Compound, Symmetry, System, Theory, Remark, Result, experiment
orthorhombic BaCoSi2(100) surface, "Pmmn, #59", slab thickness = 5.8 Å, r2SCAN, -, average distance from each atom to its closest neighbor 2.544 Å; vertical distance between the film's topmost and bottommost nuclei 4.680 Å; minimum interatomic distance 2.262 Å, -
monoclinic AsIn3P2, "Pm, #6", -, PBEsol, -, bulk modulus B_0 63 GPa, -
tetragonal As4Ga5Sb, "I-4m2, #119", -, HISS, -, theoretical min. direct gap 1.245 eV, -
tetragonal Ag3Cu(100) surface, "P4/nmm, #129", slab thickness = 8.5 Å, r²SCAN+SOC, -, theoretical electronic band gap 0.00 eV, -
monoclinic MnO4Pd, "C2/m, #12", "two-dimensional (2D) nanosheet, 1-layer-thick film", HSE06, not the ground state, theoretical electronic band gap 3.18 eV, -
monoclinic AgCu2SSe3Ta, "Cm, #8", -, BEEF-vdW, -, average volume per atom 25.8 Å³ per atom, -
Na2PdCl6, R-3, -, rVV10, -, theoretical min. direct gap 1.379 eV, -
monoclinic In2Sb4Te9, "Cm, #8", "two-dimensional (2D) nanosheet, 1-layer-thick film", rev-vdW-DF2, -, hole effective mass m_h* harmonically averaged over directions 0.300 m_0, -
orthorhombic BiCs2Li, "Cmcm, #63", "neutral Bi-site vacancy (V_{Bi}), supercell size: 32 atoms", r²SCAN+rVV10, doubtful, net spin magnetization integrated over the cell 1 μB, -
Ta3NbV2C3, Cm, "neutral C vacancy (next to 2 Nb, 3 Ta and 1 V), 27-atom cell", rev-vdW-DF2, -, electronic density of states near the Fermi level (within about 0.4 eV) 0.572 states/eV per atom, -
cubic AgBiIn, "F-43m, #216", "neutral Bi-site vacancy (V_{Bi}), vs. pure elements, 24 atoms/cell", r²SCAN+D3(BJ)-ATM+SOC, -, defect formation energy 0.75 eV, -
monoclinic CdSe4Zn, "P2_1/c, #14", -, PBEsol, -, average volume per atom 22.1 Å³ per atom, -
rhombohedral CCrTi, "R3m, #160", "neutral Cr self-interstitial (Cr_{i}), vs. pure elements, 36 atoms/cell", r2SCAN, -, defect formation energy 3.07 eV, -
C4VWZr2, -, "(11-20) slab, thickness ~8 Å, Nb replacing the outermost Zr atoms", HSE12s, -, theoretical electronic band gap 0.00 eV, -
cubic NbO3Pb, "Pm-3m, #221", "neutral Pb-site vacancy (V_{Pb}), vs. pure elements, 40 atoms/cell", r2SCAN, -, defect formation energy -1.94 eV, -
rhombohedral Se3Ti2(10-11) surface, "R-3c, #167", slab thickness = 7.8 Å, MACE-MPA-0 (machine-learned potential), -, surface energy per unit area 0.70 J/m2, -
tetragonal MgP2Pb, "I-42d, #122", -, r2SCAN, -, average volume per atom 26.4 Å³ per atom, -
Cd5SSe2Te2, Cm, -, Stillinger-Weber (force field), -, bulk modulus B_0 49 GPa, -
cubic InPd3, "Pm-3m, #221", "substitutional Bi impurity at the In site (Bi_{In}), 1 of 8 replaced", HISS, -, electronic density of states near the Fermi level (within about 0.4 eV) 0.386 states/eV per atom, -
orthorhombic Bi2CdRa2, "Ibam, #72", "neutral Cd self-interstitial (Cd_{i}), vs. pure elements, 30 atoms/cell", N12, doubtful: it includes the strain energy of another functional's geometry, defect formation energy 0.55 eV, -
orthorhombic O3VZn(010) surface, "Cmcm, #63", slab thickness = 5.1 Å, PBEsol+DMFT, -, largest paramagnetic-state d-shell local moment at long times 1.032 μB; largest unscreened (instantaneous) d-shell local moment 1.626 μB, -
BaCu2O4, I41/a, -, DD-RSH-CAM, -, theoretical largest E_g near the Fermi energy 2.627 eV; theoretical HOMO-LUMO gap 2.627 eV, -
TiNb3Co8Al4, Pm-3m, -, rSCAN, -, electronic density of states near the Fermi level (within about 0.4 eV) 0.322 states/eV per atom; near-E_F spin polarization 91.25 %; maximum atom-resolved spin moment 1.065 μB, -
rhombohedral AuIr2Sc4, "R-3m, #166", "substitutional Hf impurity at the Sc site (Hf_{Sc}) (11-fold site), 1 of 16 replaced", r²SCAN-L, -, electronic density of states near the Fermi level (within about 0.4 eV) 0.560 states/eV per atom, -
trigonal As2CoO6(11-20) surface, "P-31m, #162", slab thickness = 9.6 Å, r2SCAN, not the ground state, maximum atom-resolved spin moment 2.670 μB, -
Rb2K2CdP2, R-3m, "(11-20) surface, 11.6 Å film", MACE-MPA-0 (machine-learned potential), -, surface energy per unit area 0.22 J/m2, -
monoclinic Bi2Rh2Sr(010) surface, "P2_1/m, #11", slab thickness = 4.7 Å, r2SCAN, -, electronic density of states near the Fermi level (within about 0.2 eV) 0.576 states/eV per atom, -
triclinic C6Hf4Nb3W, "P1, #1", -, r2SCAN, -, electronic density of states near the Fermi level (within about 0.4 eV) 0.326 states/eV per atom; ΔE_mix vs. C2/m Hf2W2C3 and C2/m Hf2Nb2C3 -2.289 meV/atom, -
monoclinic Hg2ORb4(110) surface, "C2/m, #12", slab thickness = 8.2 Å, r2SCAN, -, WF 1.77 eV, -
cubic InPt7, "Fm-3m, #225", "substitutional Ge impurity at the In site (Ge_{In}), 1 of 4 replaced", r²SCAN+SOC, -, electronic density of states near the Fermi level (within about 0.4 eV) 0.934 states/eV per atom, -
orthorhombic CuPt5(010) surface, "Cmmm, #65", slab thickness = 5.8 Å, PBEsol, -, electronic density of states near the Fermi level (within about 0.2 eV) 1.337 states/eV per atom, -
rhombohedral Sb4Te3, "R-3m, #166", -, r2SCAN, -, a-axis lattice constant 4.316 Å; c-axis length 43.40 Å; mass per unit volume 6.190 g/cm³; average distance from each atom to its closest neighbor 3.009 Å; minimum interatomic distance 2.922 Å, "a = 4.26, c = 41.55 Å (laitakarite type)"